DFT results

[PBEsol on HSE06 geometries] rutile titanium dioxide [P4₂/mnm], Ni at the Ti position, charge -2, spin 1, about D2h symmetry, nucleus: Ni with 6 O at 2.04 to 2.05 Å, part of the defect and with the most spin (remark: transition-metal guests' couplings missed their lab check; much of the isotropic part may be the PAW potential's error; the orbital term is left out, and may be large): isotropic ⁶¹Ni hyperfine interaction = 55.6 MHz